- molybdenum mononitride (space group Pnma, orthorhombic), Ni_{N}: RPBE on r2SCAN geometries (remark: not checked against measurements; the perfect host can distort, which makes this less sure) solution energy (against bulk Ni and N2) 3.25 eV
- Co atom inserted into amorphous Si2N2O, charge -1, Fermi level at mid-gap, mean over cells' lowest sites: DD-PBE0 on r2SCAN geometries (remark: not checked against measurements; a learned potential made the glass; the guest binds to a flaw of the glass in some cells; the glass settled further in some cells; this method may prefer other sites) solution energy (against a free Co atom) -0.64 eV
- TiO2 (amorphous), one H2 molecule, at one cell's lowest site, centred 2.29 Å from the nearest atom of the undisturbed glass, closest contact H to O 2.23 Å: r2SCAN on r2SCAN+rVV10 geometries (remark: not checked against measurements; a learned potential made the glass) solution energy (from the free gas, negative if bound) 0.30 eV
- interstitial Zn atom in organosilicate glass (SiCOH) with 25% CH2 bridges, charge +1, Fermi level at mid-gap, mean over cells' lowest sites: HSE06 on r2SCAN geometries (remark: not checked against measurements; the glass is a bond-switching model) solution energy (against a free Zn atom) 1.32 eV
- Mo2C (space group Pbcn), Ni on Mo's site: r2SCAN (remark: not checked against measurements) solution energy (against bulk Ni and bulk Mo) 1.14 eV
- an extra Zr atom in amorphous W2N, relaxed from the largest voids, mean over sites: RPBE on r2SCAN geometries (remark: not checked against measurements; a learned potential made the glass) solution energy (against bulk Zr) -1.29 eV
- dimolybdenum nitride (space group I4_1/amd, tetragonal), Ag_{Mo}, rich limits set by the pure elements or spontaneous vacancies, ignoring other compounds: PBEsol on r2SCAN geometries (remark: not checked against measurements; the host's order may not be its lowest; the perfect host can distort, which makes this less sure; may not be converged with the cell's size) solution energy (Mo-rich, Ag from bulk Ag) 1.34 eV, solution energy (N-rich, Ag from bulk Ag) 1.05 eV
- amorphous silicon oxycarbide with 9% C and no H (modelled as Si42C10O64), one HCl molecule, at one cell's lowest site, centred 2.96 Å from the nearest atom of the undisturbed glass, closest contact H to O 1.70 Å: r2SCAN on r2SCAN+rVV10 geometries (remark: not checked against measurements; the glass is a bond-switching model; for the intact gas, which may also react with the glass) solution energy (from the free gas, negative if bound) -0.31 eV
- niobium (space group Im-3m, cubic), O_{i}, most stable site, O next to 6 Nb, O taken from H2O with release of H2: r2SCAN (remark: this method missed its lab check on heats of solution) solution energy (without zero-point energy) -1.85 eV, solution energy (with zero-point energy) -2.07 eV
- borophosphosilicate glass with three B and two P to 14 Si (modelled as Si28B6P4O75), one Xe atom, at one cell's lowest site, centred 3.08 Å from the nearest atom of the undisturbed glass, closest contact Xe to O 3.29 Å: r2SCAN+rVV10 (remark: not checked against measurements; the glass is a bond-switching model) solution energy (from the free gas, negative if bound) -0.13 eV, zero-point correction to the solution energy 0.01 eV
- hydrogenated a-SiCN containing 21 atom % H (Si46N32C26H28 supercell), one CO2 molecule, at one cell's lowest site, centred 2.44 Å from the nearest atom of the undisturbed glass, closest contact C to H 2.52 Å: r2SCAN on r2SCAN+rVV10 geometries (remark: not checked against measurements; the glass is a bond-switching model; for the intact gas, which may also react with the glass) solution energy (from the free gas, negative if bound) -0.10 eV
- ruthenium aluminide (space group Pm-3m, cubic), C_{i}, most stable site, C next to 2 Al and 4 Ru, C taken from CH4 with release of H2: PBEsol on rescaled r2SCAN geometries (remark: not checked against measurements) solution energy (without zero-point energy) 2.51 eV, solution energy (with zero-point energy from r2SCAN) 1.98 eV
- Al atom inserted into amorphous La2Si2O7, charge +1, Fermi level at mid-gap, mean over cells' lowest sites: DD-PBE0 on r2SCAN geometries (remark: not checked against measurements; a learned potential made the glass) solution energy (against a free Al atom) -4.29 eV
- titanium carbide (space group Fm-3m, cubic), Mg_{i}: PBEsol on r2SCAN geometries (remark: not checked against measurements; it pushes an atom of C off its site) solution energy (against bulk Mg) 7.10 eV
- hydrogenated a-SiC containing 42 atom % H (Si40C44H60 supercell), one H2 molecule, at one cell's lowest site, centred 2.37 Å from the nearest atom of the undisturbed glass, closest contact H to H 2.32 Å: rev-vdW-DF2 on r2SCAN+rVV10 geometries (remark: not checked against measurements; the glass is a bond-switching model) solution energy (from the free gas, negative if bound) -0.12 eV
- titanium disilicide (space group Fddd, orthorhombic), Mn_{i}: RPBE on r2SCAN geometries (remark: not checked against measurements) solution energy (against bulk Mn) 1.95 eV